Simulation summary

amorphous indium zinc oxide with an atomic In:Zn ratio of 1:5, Zn atom (bonded to 4 O at 1.90 to 2.10 Å), undefected host, quenched structure no. 6 by r²SCAN with semicore states (remark: such values missed their lab check; a learned potential made the glass) → quadrupole coupling C_Q of ⁶⁷Zn -25.6 MHz
amorphous Ga-Zn oxide (Ga:Zn = 1:1), Zn atom (bonded to 4 O; 2.52 Å from the defect) at interstitial H (charge -1; as a hydroxyl; nearest metals Zn at 2.5 Å, Ga at 2.6 Å, Ga at 2.6 Å, Zn at 2.7 Å and Zn at 2.9 Å) by DFT-r2SCAN (remark: such values missed their lab check; a learned potential made the glass; metals trap two of the electrons) → quadrupole coupling C_Q of ⁶⁷Zn 18.2 MHz, field-gradient asymmetry η 0.87